{"compound": "Hf5Ga2Sb", "space_group": "Fmmm", "system": "neutral Sb_{Ga}, 32-atom supercell, referenced to the pure elements", "method": "r2SCAN meta-GGA", "defect formation energy [eV]": -0.24}
{"compound": "CaLa5S8", "space_group": "I-4", "system": "neutral Ca_{La} (site 1 of 2), 28-atom supercell, referenced to the pure elements", "method": "PET-OMat-S (machine-learned potential)", "defect formation energy [eV]": -0.14}
{"compound": "La2Ag3CuAl4", "space_group": "P-4m2", "system": "neutral Cu-on-Ag antisite (4-fold site), 40-atom cell, from the pure elements", "method": "GGA-PBEsol", "defect formation energy [eV]": -0.03}
{"compound": "Ca2RhPdN", "space_group": "P4/mmm", "system": "neutral Ca-on-Pd antisite, 40-atom cell, from the pure elements", "method": "HSE06 hybrid DFT", "remark": "doubtful: it includes the strain energy of another functional's geometry", "defect formation energy [eV]": 1.17}
{"compound": "TiIrAl3", "space_group": "Pm-3m", "system": "neutral H_{i}, 30-atom supercell, referenced to the pure elements", "method": "r2SCAN meta-GGA", "defect formation energy [eV]": 0.88}
{"compound": "Mg3Ag12Al", "space_group": "P4/mmm", "system": "neutral V_{Ag} (site 4 of 5), 32-atom supercell, referenced to the pure elements", "method": "GGA-PBEsol", "defect formation energy [eV]": 0.89}
{"compound": "Al4As3Sb", "space_group": "Amm2", "system": "neutral Al vacancy (site 2 of 5), 48-atom cell, from the pure elements", "method": "r2SCAN+rVV10", "remark": "doubtful", "defect formation energy [eV]": 3.27}
{"compound": "Hf3Rh2NiGa2Al", "space_group": "Cm", "system": "neutral N_{i}, 27-atom supercell, referenced to the pure elements", "method": "GGA-PBEsol", "defect formation energy [eV]": -1.00}
{"compound": "chalcopyrite CuTlS2", "system": "neutral V_{S}, 32-atom supercell, referenced to the pure elements", "method": "r2SCAN meta-GGA", "defect formation energy [eV]": 0.92}
{"compound": "SrNi2Si2N", "space_group": "I4/mmm", "system": "neutral N vacancy, 30-atom cell, from the pure elements", "method": "r2SCAN meta-GGA", "defect formation energy [eV]": 2.61}
{"compound": "YAu5", "space_group": "F-43m", "system": "neutral V_{Y}, Y-rich environment, 24 atoms per supercell", "method": "PET-OMAD-S (machine-learned potential)", "defect formation energy [eV]": 3.92}
{"compound": "NaBa3Ta2O9", "space_group": "P-3m1", "system": "neutral Ba vacancy (site 2 of 2), 45-atom cell, from the pure elements", "method": "HSE06 hybrid DFT", "remark": "doubtful: it includes the strain energy of another functional's geometry", "defect formation energy [eV]": 10.72}
{"compound": "Ca3HfPd4", "space_group": "P4/mmm", "system": "neutral Pd vacancy (8-fold site), 32-atom cell, from the pure elements", "method": "PET-OMat-S (machine-learned potential)", "defect formation energy [eV]": 1.15}
{"compound": "In3Ga4P6As", "space_group": "Cm", "system": "neutral In vacancy (site 2 of 3), 28-atom cell, from the pure elements", "method": "GGA-PBEsol", "defect formation energy [eV]": 3.97}
{"compound": "Y3PtAuAgIn3", "space_group": "P3", "system": "neutral In_{Y}, 27-atom supercell, referenced to the pure elements", "method": "HSE06 hybrid DFT", "remark": "doubtful: it includes the strain energy of another functional's geometry", "defect formation energy [eV]": 2.09}
{"compound": "Zn2GeO4", "space_group": "R-3", "system": "neutral O vacancy (site 3 of 4), 42-atom cell, from the pure elements", "method": "r2SCAN+D3(BJ)", "defect formation energy [eV]": 4.11}
{"compound": "Pd12Zn3Bi", "space_group": "P4/mmm", "system": "neutral V_{Zn} (site 1 of 2), 32-atom supercell, referenced to the pure elements", "method": "GGA-PBEsol", "defect formation energy [eV]": 2.63}
{"compound": "YScAlN3", "space_group": "P3m1", "system": "neutral V_{Y} (site 2 of 2), 48-atom supercell, referenced to the pure elements", "method": "SevenNet-l3i5 (machine-learned potential)", "defect formation energy [eV]": 6.28}
{"compound": "LaYMn4Si4", "space_group": "P4/mmm", "system": "neutral Mn_{Si} (5-fold site), 30-atom supercell, referenced to the pure elements", "method": "GGA-PBEsol", "remark": "doubtful", "defect formation energy [eV]": 2.07}
{"compound": "V5P3", "space_group": "P63/mcm", "system": "neutral Vac_{V} (15-fold site), P-rich environment, 32 atoms per supercell", "method": "MACE-MPA-0 (machine-learned potential)", "defect formation energy [eV]": 0.62}
{"compound": "2H-NbTe2", "space_group": "P63/mmc", "system": "neutral V_{Nb}, Te-rich environment, 24 atoms per supercell", "method": "HSE06+D3(BJ)", "remark": "doubtful: it includes the strain energy of another functional's geometry", "defect formation energy [eV]": 1.55}
{"compound": "ordered Cd0.375Zn0.625Te", "space_group": "Pmm2", "system": "neutral Cd_{Zn} (site 1 of 4), 32-atom supercell, referenced to the pure elements", "method": "r2SCAN+rVV10", "defect formation energy [eV]": 0.07}
{"compound": "ScCu2O4", "space_group": "I41/a", "system": "neutral He_{i}, 28-atom supercell, referenced to the pure elements", "method": "r2SCAN meta-GGA", "defect formation energy [eV]": 2.69}
{"compound": "Sr2MgRhO6", "space_group": "I4/m", "system": "neutral V_{Sr}, 30-atom supercell, referenced to the pure elements", "method": "GGA-PBEsol", "remark": "not the ground state; doubtful", "defect formation energy [eV]": 8.59}
{"compound": "Nb2W4Mo3", "space_group": "P-3m1", "system": "neutral Nb_{Mo} (next to 8 W), 36-atom supercell, referenced to the pure elements", "method": "SOGGA", "remark": "doubtful: it includes the strain energy of another functional's geometry", "defect formation energy [eV]": -0.17}
{"compound": "V5B2Ge", "space_group": "I4/mcm", "system": "neutral O_{i}, 32-atom supercell, referenced to the pure elements", "method": "r2SCAN meta-GGA", "defect formation energy [eV]": -2.72}
{"compound": "Zr3PdZn2", "space_group": "P4/mmm", "system": "neutral V_{Pd}, 24-atom supercell, referenced to the pure elements", "method": "GGA-PBEsol", "defect formation energy [eV]": 2.31}
{"compound": "Ti6ZnAs2", "space_group": "P31m", "system": "neutral V_{As}, 54-atom supercell, referenced to the pure elements", "method": "HSE06 hybrid DFT", "remark": "doubtful: it includes the strain energy of another functional's geometry", "defect formation energy [eV]": 4.89}
{"compound": "NbPd6Cu", "space_group": "P4/mmm", "system": "neutral V_{Pd} (next to 4 Nb and 8 Pd), 32-atom supercell, referenced to the pure elements", "method": "N12", "remark": "doubtful: it includes the strain energy of another functional's geometry", "defect formation energy [eV]": 2.06}
{"compound": "Mg3Pd4In2", "space_group": "P-3m1", "system": "neutral Pd_{In}, 36-atom supercell, referenced to the pure elements", "method": "BLYP", "remark": "doubtful: it includes the strain energy of another functional's geometry", "defect formation energy [eV]": -0.47}
{"compound": "Sr2Zn7In", "space_group": "P-4m2", "system": "neutral V_{Zn} (site 1 of 5), 30-atom supercell, referenced to the pure elements", "method": "PET-OMat-S (machine-learned potential)", "defect formation energy [eV]": 0.88}
{"compound": "Ca2Au3Zn6", "space_group": "P31m", "system": "neutral V_{Au}, 33-atom supercell, referenced to the pure elements", "method": "GGA-PBEsol", "defect formation energy [eV]": 1.46}